Calculated properties

1. Al3As2InP2 [Fmm2, #42]: GFN1-xTB (tight binding) enthalpy of mixing ΔH_mix from the P-4m2 end members In2PAs and Al2PAs -173.3 meV/atom
2. AlAs2In3P2 [Fmm2, #42]: PBE+D4 (remark: doubtful: it includes the strain energy of another functional's geometry) enthalpy of mixing ΔH_mix from the P-4m2 end members In2PAs and Al2PAs 2.250 meV/atom